First-principles data

Task: estimate the r²SCAN result for fcc Cu (perfect crystal) (pulled normal to (771) at 0 K with the lateral lattice held and no shear, in its smallest cell, which allows no slip, tension positive).
Answer: normal stress σ_n (ε = 0%) 0.1 GPa, normal stress σ_n (ε = 3%) 6.3 GPa, normal stress σ_n (ε = 6%) 11.2 GPa, normal stress σ_n (ε = 9%) 15.0 GPa, normal stress σ_n (ε = 12%) 17.6 GPa and normal stress σ_n (ε = 15%) 19.1 GPa